Within r²SCAN, a vacancy on an As site with S incorporated, near the interface of Al2O3 on In0.5Ga0.5As(001) with As termination (distance from interface 1 1.1 Å, within In0.5Ga0.5As, upper (001) face ending in As and adjoining Al2O3) (remark: one site in one model; not checked against measurements) is found to have a binding energy (positive if bound) relative to a free S atom (charge +1 before and after) of 5.44 eV, a binding energy (positive if bound) relative to a free S atom (Fermi level at the VBM of In0.5Ga0.5As) of 5.44 eV, a binding energy (positive if bound) relative to a free S atom (Fermi level at mid-gap of In0.5Ga0.5As) of 5.44 eV and a binding energy (positive if bound) relative to a free S atom (Fermi level at the CBM of In0.5Ga0.5As) of 5.44 eV.
a C dangling bond with three Si neighbors and an added S atom near the polar 4H-SiC/SiO2 interface (interface 2 (SiO2 on the carbon face, (000-1), of 4H-SiC), 0.9 Å into the 4H-SiC) was studied in HSE (remark: one site in one model; the site was built around H, so may be tight; a lower structure may be missing; its depth differs with its charge; not checked against measurements), where its binding energy (positive if bound) relative to a free S atom (charge +1 before and after) equals 3.14 eV, its binding energy (positive if bound) relative to a free S atom (charge 0 before and after) equals 2.41 eV, its binding energy (positive if bound) relative to a free S atom (Fermi level at the VBM of 4H-SiC) equals 3.00 eV and its binding energy (positive if bound) relative to a free S atom (Fermi level at mid-gap of 4H-SiC) equals 2.41 eV.
an O vacancy with added S near the interface of amorphous Al2O3 on amorphous SiO2 (0.6 Å into the amorphous Al2O3 from interface 1) was studied in HISS (remark: one site in one model; a lower structure may be missing; includes a wider rearrangement of the stack; its depth differs with its charge; not checked against measurements), where its binding energy (positive if bound) relative to a free S atom (charge +2 before and after) equals 1.61 eV and its binding energy (positive if bound) relative to a free S atom (Fermi level at the VBM of amorphous Al2O3) equals 2.50 eV.
Within HISS, an O vacancy with added S near the interface of amorphous SiO2 on amorphous InGaZnO4 (0.7 Å into the amorphous InGaZnO4 from interface 2) (remark: one site in one model; not checked against measurements) is found to have a binding energy (positive if bound) relative to a free S atom (charge +1 before and after) of 2.77 eV and a binding energy (positive if bound) relative to a free S atom (charge 0 before and after) of 4.83 eV.